| formula | space group | theory | remark | formation energy [eV/atom] |
|---|---|---|---|---|
| WMo2S5Te | P3m1 | DFT-LDA | - | -0.89 |
| Pb2ZrTiO6 (lead zirconate titanate 50/50) | Pm | r2SCAN meta-GGA | - | -2.57 |
| Ga2Al2As2PSb | P2 | HSE06 hybrid DFT | - | -0.45 |
| Au3In2GaO6 | C2/m | DFT-LDA | doubtful: it includes the strain energy of another functional's geometry | -1.31 |
| BaPbBO3Br | P3 | optB88-vdW | - | -2.52 |
| scandium arsenide (Sc2As) | P4/nmm | BEEF-vdW | - | -0.95 |
| titanium copper sulfide (TiCu3S4) | I-42m | r2SCAN meta-GGA | - | -0.76 |
| Ag2BrI | P42cm | MS-B86bl | doubtful: it includes the strain energy of another functional's geometry | -0.19 |